Calculated properties

When the Lu-Co-Cu compound Lu5Co4Cu (space group No. 123) is calculated with PET-OMat-S (machine-learned potential), the bulk modulus is 92 GPa.
When CsAuClF2 (space group No. 12) is calculated with PET-MAD-S 1.6 (machine-learned potential), the bulk modulus is 12 GPa.
When ordered InP0.75Sb0.25 (space group No. 160) is calculated with optPBE-vdW, the bulk modulus is 49 GPa.
When Al2Ni3As (aluminum nickel arsenide) (space group No. 166) is calculated with PBEsol, the bulk modulus is 165 GPa.
When HgZn5S6 (mercury zinc sulfide) (space group No. 21) is calculated with Stillinger-Weber (force field), the bulk modulus is 85 GPa.
When MoNAs (space group No. 36) is calculated with PBEsol, the bulk modulus is 229 GPa.
We ran PBEsol on TaV3CN (space group Imm2) and found that its bulk modulus is 229 GPa.
When the Mo-Pt compound MoPt8 (space group No. 139) is calculated with GFN1-xTB (tight binding), the bulk modulus is 171 GPa.
We ran HSE06 on the Pt-Al compound PtAl5 (space group No. 164) and found that its bulk modulus is 103 GPa.
When the Nb-Ni-Al compound NbNi4Al5 (space group No. 123) is calculated with MACE-MPA-0 (machine-learned potential), the bulk modulus is 172 GPa.
We ran LDA on ordered Rb0.5Cs0.5ZnAs (space group No. 164) and found that its bulk modulus is 38 GPa.
We ran PET-OMAD-S (machine-learned potential) on Cu2CdTiS2Se2 (space group No. 5) and found that its bulk modulus is 73 GPa.
We ran rVV10 on InAl2Se3 (space group C2/m) and found that its bulk modulus is 26 GPa.
When the Mg-Y-Rh compound MgY2Rh (space group No. 123) is calculated with PBEsol, the bulk modulus is 57 GPa.
When Cd3HgSe2Te2 (space group P3m1) is calculated with PBEsol, the bulk modulus is 46 GPa.
When Zn4HfSn3O12 (space group P-1) is calculated with MACE-MPA-0 (machine-learned potential), the bulk modulus is 175 GPa.